compound; space group; theory; result
O4 W1 Zn1; F-43m, No. 216; r²SCAN; calculated band-gap energy 5.64 eV
Mn2 Pt3 Sb3 Ti1; C222, No. 21; r²SCAN; volume 20.1 A^3/atom
Os2FeSi; Fm-3m; r²SCAN; "volumetric mass density 14.94 g cm⁻³; energy relative to the most stable decomposition products 39 meV atom⁻¹; energy of cohesion 6.56 eV atom⁻¹; N(E_F) 0.55 per eV per atom"
Ag1 Sn1 Te2; I41/amd, No. 141; r²SCAN; volume 28.0 A^3/atom
B2 Ca3 Li4 O8; C2/m, No. 12; r²SCAN; volume 10.9 A^3/atom
Al1 Cr1 Hg1 S4; Imma, No. 74; r²SCAN; "volumetric mass density 4.95 g cm⁻³; energy relative to the most stable decomposition products 6 meV atom⁻¹; energy of cohesion 3.68 eV atom⁻¹"
InSn2I5; I4/mcm; r²SCAN+rVV10; "volumetric mass density 5.60 g cm⁻³; energy relative to the most stable decomposition products 12 meV atom⁻¹; energy of cohesion 2.62 eV atom⁻¹"
V3Re2Ru2Al; R-3m; r²SCAN; "volumetric mass density 11.55 g cm⁻³; energy relative to the most stable decomposition products 54 meV atom⁻¹; energy of cohesion 6.19 eV atom⁻¹; N(E_F) 0.29 per eV per atom"
Nb1 O8 V3; Cm, No. 8; r²SCAN+U; net magnetic moment μ 0.33 μB per atom
LuNi2H6; P6/mmm; r²SCAN; net magnetic moment μ 0.00 μB per atom
alpha-BiB3O6; C2, No. 5; DD-r²SCANH with spin-orbit coupling; minimum direct energy gap less the fundamental gap with the dielectric-dependent hybrid DD-r²SCANH 0.32 eV
Al2 O6 Te1; P-31m, No. 162; r²SCAN; formation energy per atom -2.29 eV atom⁻¹
Au1 Rb3 Se2; Ibam, No. 72; PBE; "volumetric mass density 4.05 g cm⁻³; energy relative to the most stable decomposition products 79 meV atom⁻¹; energy of cohesion 2.66 eV atom⁻¹"
Hf1 N3 Zr1; C2/m, No. 12; r²SCAN; "volumetric mass density 8.78 g cm⁻³; energy relative to the most stable decomposition products 178 meV atom⁻¹; energy of cohesion 6.83 eV atom⁻¹"
As1 Au1 Ca2; Fm-3m, No. 225; PBE; formation energy per atom -0.98 eV atom⁻¹
SrTaO2N; P4/mbm; r²SCAN; formation energy per atom -2.62 eV atom⁻¹